First-principles data

According to DFT-PBE, SiGe (R3m, #160) has a lowest zone-center optical phonon frequency (negative if imaginary) of 87.71 1/cm.
According to DFT-PBE, ScInNb₂O₈ (P2, #3) (+4.5% shear deformation between [001] and [010]) (remark: doubtful) has a m_h* (harmonic average over directions) of 2.529 mₑ.
According to PET-OMAD-S+D3(BJ) (machine-learned potential), PbCdI₄ (P3m1, #156) has a bulk modulus B of 21 GPa.
According to DFT (LDA), a two-dimensional (2D) nanosheet of Cu₂MnBr₆ has a maximum local spin moment of 3.211 μB.
According to DFT-PBE, LaYS3 (P3m1) has an elastic constant C33 of 63.87 GPa, an elastic constant C44 of 35.95 GPa, a Poisson's ratio (Hill) of 0.401, a longitudinal acoustic velocity (polycrystalline average) of 4.294 km/s, a polycrystalline shear wave velocity of 1.749 km/s and a Θ_D (elastic) of 201.2 K.
At the LAK level, Hf₂TiCN₂ (Imm2, #44) (biaxially strained by +0.75% in the (001) plane) shows a calculated band gap of 0.00 eV.
At the DFT-PBEsol level, a sheet of SnIn2Se4 shows a N(E) within ~0.2 eV of E_F of 0.268 states/eV per atom.
According to HSE06@PBE, BaCaF2Cl2 (P4mm) has a calculated direct band gap of 6.509 eV.